r2SCAN on HSE06 geometries predicts that Y at the Al position complexed with a N vacancy (Y_Al–V_N) in w-aluminium nitride (charge -1, spin 1, about Cs symmetry, nucleus: N with 4 Al at 1.91 to 1.95 Å and 1 Y at 2.89 Å, 2.89 Å from the atom with the most spin) (remark: the ground state is unsure; in a test radical the isotropic part was over 25% off the all-electron value) has an a_iso(¹⁴N) of 11.8 MHz and a dipolar hyperfine coupling T of ¹⁴N (A∥ = A_iso + 2T) of 0.96 MHz.